We ran PBEsol on HSE06 geometries on Y_{Zr}–F_{O} in monoclinic zirconium oxide (charge +1, spin 1/2, on the O site with 3 Zr at a mean 2.09 Å, about C1 symmetry, nucleus: O with 2 Zr at 2.16 to 2.18 Å and 1 Y at 2.40 Å, with the most spin) and found that its ¹⁷O Fermi contact term is -17.7 MHz, its anisotropic ¹⁷O hyperfine coupling constant b (A∥ = a + 2b) is -71.0 MHz, its quadrupolar coupling constant χ of oxygen-17 is -8.10 MHz and its Voronoi atomic spin population ρ is 0.492 electrons.
When Rh_{Hf} in HfZrO4 (HZO) (Pc) (polar orthorhombic phase, Hf and Zr in alternate (001) planes, charge -2, spin 1/2, about C1 symmetry, nucleus: O with 1 Hf at 2.13 Å, 1 Rh at 2.13 Å and 2 Zr at 2.15 to 2.22 Å, 2.13 Å from the atom with the most spin) is calculated with r²SCAN on HSE06 geometries (remark: in a test radical the isotropic part was over 25% off the all-electron value), the ¹⁷O Fermi contact term is -10.2 MHz and the anisotropic ¹⁷O hyperfine coupling constant b (A∥ = a + 2b) is -1.28 MHz.
When Fe on Ge's site in rutile GeO2 (P42/mnm) (charge +1, spin 3/2, about D2h symmetry, nucleus: O with 3 Ge at 1.87 to 1.94 Å, 4.3 Å from the atom with the most spin, mean of 2 alike) is calculated with DD-PBE0 on HSE06 geometries, the ¹⁷O Fermi contact term is -0.11 MHz, the anisotropic ¹⁷O hyperfine coupling constant b (A∥ = a + 2b) is 0.78 MHz, the quadrupolar coupling constant χ of oxygen-17 is 8.41 MHz and the Voronoi atomic spin population ρ is -0.014 electrons.
When La on Al's site next to interstitial Cu in α-Al2O3 (R-3c) (charge +3, spin 1, about C1 symmetry, nucleus: O with 1 Cu at 1.87 Å, 3 Al at 1.89 to 2.11 Å and 1 La at 2.53 Å, 1.87 Å from the atom with the most spin) is calculated with DD-PBE0 on HSE06 geometries, the ¹⁷O Fermi contact term is -20.2 MHz, the anisotropic ¹⁷O hyperfine coupling constant b (A∥ = a + 2b) is -17.4 MHz, the quadrupolar coupling constant χ of oxygen-17 is -3.92 MHz and the Voronoi atomic spin population ρ is 0.185 electrons.